Calculated properties

NiPO4 (P21/c) was studied in r²SCAN+U shifted to the HSE06 gap, where its refractive index along the c axis at 589 nm equals 1.90, its refractive index along a* (λ = 589 nm) equals 1.94 and its refractive index along the b axis at 589 nm equals 1.99.
Within r²SCAN shifted to the HSE06 gap, Co2RhS4 (Imma) is found to have a refractive index along the a axis at 589 nm of 3.04, a refractive index along the b axis at 589 nm of 3.97 and a refractive index along the c axis at 589 nm of 3.40.
Within r²SCAN shifted to the HSE06 gap, monoclinic RbIF4 (C2/c) is found to have a refractive index along the b axis at 589 nm of 1.59, a refractive index at 589 nm at 13° to the c axis of 1.60 and a n(589 nm) at 20° from the a axis of 1.72.
Within r²SCAN+U shifted to the HSE06 gap, orthorhombic CrAlNaF6 (Imma) is found to have a refractive index along the a axis at 589 nm of 1.39, a refractive index along the b axis at 589 nm of 1.42 and a refractive index along the c axis at 589 nm of 1.39.
Within r²SCAN+rVV10 shifted to the HSE06 gap, triclinic C14H11NO4S (P-1) is found to have a refractive index at 589 nm at 23° to the c axis of 1.69, a real part of the refractive index at 589 nm with the electric field 30° off the b axis of 1.79 and a n(589 nm) at 20° from the a axis of 1.95.
Within r²SCAN+rVV10 shifted to the HSE06 gap, CeAuBr6 (C2/m) is found to have a refractive index at 589 nm at 28° to the c axis of 1.99, a refractive index along the b axis at 589 nm of 2.36 and a n(589 nm) at 38° from the a axis of 2.48.
Within r²SCAN+U shifted to the HSE06 gap, triclinic V3Zn2O8 (P-1) is found to have a refractive index at 589 nm at 31° to the c axis of 2.16, a real part of the refractive index at 589 nm with the electric field 51° off the b axis of 2.41 and a n(589 nm) at 12° from the a axis of 2.47.
Within r²SCAN+rVV10 shifted to the HSE06 gap, monoclinic Fe4Cs7S8 (Cc) is found to have a n(589 nm) at 17° from the a axis of 2.36, a refractive index along the b axis at 589 nm of 2.38 and a refractive index at 589 nm at 45° to the c axis of 2.41.
Na3LiZn2H8 (P-3m1) was studied in r²SCAN shifted to the HSE06 gap, where its index of refraction at 589 nm for light polarized perpendicular to the c-axis equals 1.88 and its refractive index along the c axis at 589 nm equals 1.86.
trigonal Ga2MgBr2Cl6 (P-3) was studied in r²SCAN+rVV10 shifted to the HSE06 gap, where its index of refraction at 589 nm for light polarized perpendicular to the c-axis equals 1.67 and its refractive index along the c axis at 589 nm equals 1.73.
rhombohedral NpMg2LiO6 (R3) was studied in r²SCAN shifted to the HSE06 gap, where its index of refraction at 589 nm for light polarized perpendicular to the c-axis equals 2.14 and its refractive index along the c axis at 589 nm equals 2.11.
Ba2Sm2Fe4O11 (Cmmm) was studied in r²SCAN+U shifted to the HSE06 gap, where its refractive index along the a axis at 589 nm equals 2.28, its refractive index along the b axis at 589 nm equals 2.27 and its refractive index along the c axis at 589 nm equals 2.30.